crystal  space group  system  method  remark  result
ordered Hf0.5Zr0.5O2  Pc  carbon–magnesium defect pair (C_O–Mg_Hf), ordered alloy, lowest-energy configuration for each charge state  DD-r2SCAN  not checked against measurements  P_min (q = -2, EF at VBM), lowest principal value of the elastic dipole tensor Pij (P > 0 for expansion) -4.4 eV; intermediate principal double-force moment of the defect (elastic dipole, positive = expansive), charge -2, Fermi level at the top of the valence band 15.7 eV; largest principal value of the elastic dipole tensor in charge state -2 with the Fermi level at the VBM (positive for lattice expansion) 20.5 eV
bare m-HfO2(-111) surface with HCl added (10.7 per nm²)  -  recoil ejection of HCl from the surface, HCl kicked as a whole along the outward surface normal, no covalent bonds to the surface, Cl 2.95 Å below the highest atom, 1.31 nm² cell, 0 K  r2SCAN molecular dynamics  not checked against measurements; may be off, as the trajectory didn't conserve energy well  kinetic energy left in the outward centre-of-mass motion of HCl once free of the surface, estimated for a recoil of 0.4301 eV 0.03 eV
α-cristobalite SiO2(101) surface with 4.9 single silanol groups per nm²  -  band of the O-H stretch of weakly hydrogen-bonded OH bonded to Si (the higher in wavenumber of 2 such; 3 modes per cell) at the reacting site before the step O-H* + Si(nPr)(OMe)3 → O-Si(nPr)(OMe)2* + MeOH, A_cell = 1.6 nm²  r2SCAN+rVV10  such values missed their lab check in r2SCAN+rVV10; rough for a hydrogen-bonded group  anharmonic vibrational frequency in the Morse approximation 3582 cm^-1
Ge(111), with one H on each top Ge atom  -  ordered monolayer of the alkene C10H20 (Ge-H* + R-CH=CH2 → Ge-CH2CH2R*, R = octyl), 4.81 molecules per nm², 2 per cell  rev-vdW-DF2  -  tail gauche bond count 0 per cell; avg. no. of bonds to substrate 1 per molecule; avg. bond length, adsorbate C to substrate Ge 2.01 Å
bixbyite diindium trioxide  Ia-3  gallium–oxygen defect pair (Ga_In–O_i), lowest-energy configuration for each charge state  DFT-r2SCAN  not checked against measurements  lowest eigenvalue of the elastic dipole tensor in charge state 0 (positive for lattice expansion) -3.7 eV; intermediate eigenvalue of the elastic dipole tensor in charge state 0 (positive for lattice expansion) -0.9 eV; maximum eigenvalue of the elastic dipole tensor Pij for q = 0 (positive = expansive) 2.7 eV
bixbyite yttrium sesquioxide  -  fluorine–silicon defect pair (F_O–Si_Y), charge -1, C1 symmetry, local vibrational mode: the highest of 2, mainly a stretch of O-Si  DFT-r2SCAN  its lab check passed, but had no case like this  Δω_harm (²⁸Si→³⁰Si at defect Si) -7.2 cm^-1; ¹⁶O → ¹⁸O isotope shift of the harmonic frequency for an O atom 1.71 Å from the defect Si atom -23.8 cm^-1
hydroxyl-terminated hexagonal La2O3(0001) with a surface OH density of 10.0 nm⁻²  -  O atom (in C5H7O2; bonded to C, and to La of the surface) of reacted acetylacetone (enol) (split into C5H7O2 (on La) and H (on O)), coverage 0.83 × 10¹⁴ cm⁻²  r2SCAN+rVV10  one of several forms of this termination; the surface is metastable, as it has a lower form; other products may be lower  O–C bond length 1.26 Å; distance from adsorbate O to the bonded surface La atom 2.57 Å; height z (z = 0 at the top heavy atom of the adsorbate-free surface) 0.7 Å
amorphous In-Ga oxide (In:Ga = 3:1)  -  O atom (bonded to 2 In and 1 Ga; 3.32 Å from the defect) at an O vacancy with one H 3.6 Å away (charge -1; as H on metal; the missing O was bonded to 3 In and 1 Ga; the metals nearest to the vacant site are Ga at 1.3 Å, In at 1.7 Å, In at 2.6 Å, In at 2.6 Å and In at 3.7 Å)  DFT-r2SCAN  not checked against measurements; a learned potential made the glass; metals trap two of the electrons, and in HSE06 such forms are almost never as stable as charge +1; without the cell's charged background, about 0.2 eV higher per unit of positive charge; with the core hole its sign may differ  initial-state O 1s binding energy relative to the average for oxygen in the defect-free film -0.28 eV; change in the atom's initial-state O 1s binding energy on introducing the defect 0.04 eV
(001) silicon with HfO2 over an interlayer of SiO2  -  O atom (bonded to 3 Hf at 2.00 to 2.12 Å; 2.6 Å from the defect's centre; 4.5 Å into the amorphous HfO2 from the SiO2/HfO2 interface nearest the channel's upper face) at an O vacancy (charge +2; 3.5 Å into the amorphous HfO2 from the SiO2/HfO2 interface nearest the channel's upper face) in a stack  DFT-HSE06  one small model of the interface; atoms move off their sites; the defect has rebonded away from its first site  q_IAO(O) in the ground state -0.77 e
reaction Ti(CH3)2Cp2* + H* → Ti(CH3)2(Cp)* + CpH* on Si-terminated TiSi(210) (axes b < c < a)  -  -  RPBE//rev-vdW-DF2  the path may rise further; only an estimate, as no saddle converged  ΔE‡ from the separately adsorbed reactants 1.43 eV
TiB2  P6/mmm  Bi migration by the vacancy mechanism, on Ti's site, paired with a vacancy of Ti  RPBE on r2SCAN geometries  not checked against measurements; may not be converged with the cell's size  impurity–vacancy binding energy (positive if attractive) 0.74 eV
clean RuAl(110)  -  ordered monolayer of the phosphonic acid C6H6F9O3P (R-PO(OH)2 → RPO3H* + ½ H2, R = 1H,1H,2H,2H-perfluorohexyl), packing density 2.66 molecules/nm², 1 per supercell  rev-vdW-DF2  this kind of calculation missed its lab check; r2SCAN+rVV10's magnetism here may be an artefact; such tilts were far too large  polar angle of the tail axis measured from the substrate normal 57 degrees